[MVS] La₂Ni₃AlGe₄ (P4̄m2): electronic DOS in a window of about ±0.4 eV centered on the Fermi energy = 0.391 states/eV per atom
[r2SCAN] MgRh₂BiO₆ (R3), neutral vacancy on the rhodium sublattice (site 1 of 2), 40-atom host supercell (remark: doubtful: the average over energy may be far from the value at the Fermi level itself, and can even change the other way): electronic DOS in a window of about ±0.4 eV centered on the Fermi energy = 0.246 states/eV per atom
[HSE06] Pt7In (Fm-3m), Hg substituting for In, 1 in 4: electronic DOS in a window of about ±0.4 eV centered on the Fermi energy = 0.797 states/eV per atom
[BEEF-vdW] BaZn₂Sb₂ (I4/mmm): electronic DOS in a window of about ±0.4 eV centered on the Fermi energy = 0.179 states/eV per atom
[LDA] Mo3ReS6Te2 (Pmm2): electronic DOS in a window of about ±0.4 eV centered on the Fermi energy = 0.258 states/eV per atom
[HSE06] Ca₄HfNb₃N₈ (R3̄m), neutral vacancy on the nitrogen sublattice (next to 3 Ca and 3 Nb), 32-atom host supercell: electronic DOS in a window of about ±0.4 eV centered on the Fermi energy = 0.251 states/eV per atom
[PBEsol] Sc₄PdZnAl₂ (R3̄m), neutral zinc-on-scandium antisite defect (next to 4 Al, 1 Pd and 3 Zn), 32-atom host supercell: electronic DOS in a window of about ±0.4 eV centered on the Fermi energy = 0.691 states/eV per atom
[LDA] Au4Cu3In (C2/m), neutral Cu-on-Au antisite, 32-atom cell: electronic DOS in a window of about ±0.4 eV centered on the Fermi energy = 0.301 states/eV per atom
[TM] Si₄CGe₃ (Pmm2): electronic DOS in a window of about ±0.4 eV centered on the Fermi energy = 0.089 states/eV per atom
[r2SCAN] YCu₄Ga₆ (P6̄m2), aluminum on the gallium site (12-fold site), on 1 of 18 sublattice sites: electronic DOS in a window of about ±0.4 eV centered on the Fermi energy = 0.297 states/eV per atom
[PBEsol] FeRu₂Ir₈ (Cm) (remark: not the ground state): electronic DOS in a window of about ±0.4 eV centered on the Fermi energy = 0.970 states/eV per atom, spin polarisation near the Fermi level = 0.52 %, max. atomic spin moment ms = 2.232 μB, alloy formation enthalpy from the C2/m parent compounds Fe₃Ir₈ and Ru₃Ir₈ = 5.193 meV per atom
[BEEF-vdW] B2 CoFe: electronic DOS in a window of about ±0.4 eV centered on the Fermi energy = 0.837 states/eV per atom, spin polarisation near the Fermi level = -67.31 %, max. atomic spin moment ms = 2.734 μB [experiment: ordered moment 2.9 μB (for Fe)]
[r2SCAN] NbVInC (P3̄m1), tantalum on the niobium site, on 1 of 8 sublattice sites: electronic DOS in a window of about ±0.4 eV centered on the Fermi energy = 0.553 states/eV per atom
[SG4] YPt2Cu (P4/mmm), neutral Cu vacancy, 32-atom cell: electronic DOS in a window of about ±0.4 eV centered on the Fermi energy = 0.198 states/eV per atom
[vdW-DF3-opt2] Y₆AsN₂S₂ (C2/m), titanium on the yttrium site (site 1 of 2), on 1 of 24 sublattice sites: electronic DOS in a window of about ±0.4 eV centered on the Fermi energy = 0.415 states/eV per atom
[HSE06] Ni3In7 (Im-3m), Mg substituting for In (4-fold site), 1 in 28: electronic DOS in a window of about ±0.4 eV centered on the Fermi energy = 0.234 states/eV per atom
[r²SCAN+rVV10] Sc4PSe2S (P2/m): electronic DOS in a window of about ±0.4 eV centered on the Fermi energy = 0.444 states/eV per atom
[vdW-DF2] Ag3Al4 (R3), neutral Ag-on-Al antisite (site 1 of 2), 28-atom cell: electronic DOS in a window of about ±0.4 eV centered on the Fermi energy = 0.332 states/eV per atom
[PBEsol+SOC] UOs₂ (P6₃/mmc): electronic DOS in a window of about ±0.4 eV centered on the Fermi energy = 1.715 states/eV per atom
[HSE06] antiperovskite Cr₃PtN, tin on the platinum site, 25% Sn substitution (remark: not the ground state; doubtful): electronic DOS in a window of about ±0.4 eV centered on the Fermi energy = 0.584 states/eV per atom
[HSE06] CuGa₄AlO₈ (F4̄3m), neutral vacancy on the gallium sublattice, 28-atom host supercell (remark: doubtful: a missing or small moment may come from starting with too little spin, or none): electronic DOS in a window of about ±0.4 eV centered on the Fermi energy = 0.126 states/eV per atom
[vdW-DF3-opt2] Sc₆ZnIn (P4/mmm): electronic DOS in a window of about ±0.4 eV centered on the Fermi energy = 1.408 states/eV per atom
[BEEF-vdW] TaRu₂RhAl₂ (P4mm), neutral vacancy on the ruthenium sublattice (site 3 of 4), 48-atom host supercell: electronic DOS in a window of about ±0.4 eV centered on the Fermi energy = 0.552 states/eV per atom
[PBEsol] NbSi (P2₁3), tantalum on the niobium site, on 1 of 16 sublattice sites: electronic DOS in a window of about ±0.4 eV centered on the Fermi energy = 0.501 states/eV per atom
[optB88-vdW] manganese(II) tungstate (MnWO₄) (P1̄), chromium on the manganese site, on 1 of 6 sublattice sites: electronic DOS in a window of about ±0.4 eV centered on the Fermi energy = 0.235 states/eV per atom, spin polarisation near the Fermi level = 15.63 %, net spin magnetic moment per cell = 1.703 μB, max. atomic spin moment ms = 4.105 μB
[PBEsol] L12 VPd₃: electronic DOS in a window of about ±0.4 eV centered on the Fermi energy = 1.006 states/eV per atom, spin polarisation near the Fermi level = 73.45 %, max. atomic spin moment ms = 1.217 μB
[HISS] Y₂Ir₄GeSi₃ (P4̄m2): electronic DOS in a window of about ±0.4 eV centered on the Fermi energy = 0.364 states/eV per atom
[EV93] CaAg₆Ga₄ (P6̄m2): electronic DOS in a window of about ±0.4 eV centered on the Fermi energy = 0.363 states/eV per atom
[HSE03+SOC] Ta2NbB4 (P1): electronic DOS in a window of about ±0.4 eV centered on the Fermi energy = 0.249 states/eV per atom
[mBEEF] Hf₆TiN₇ (R3̄) (remark: doubtful): electronic DOS in a window of about ±0.4 eV centered on the Fermi energy = 0.340 states/eV per atom
[r2SCAN] Y₆Au₅Sn (Cmmm), neutral native yttrium interstitial, 36-atom host supercell: electronic DOS in a window of about ±0.4 eV centered on the Fermi energy = 0.624 states/eV per atom
[WC] Mg₃Ru₂Ga₃ (P6̄2m), cobalt on the ruthenium site, on 1 of 6 sublattice sites: electronic DOS in a window of about ±0.4 eV centered on the Fermi energy = 0.504 states/eV per atom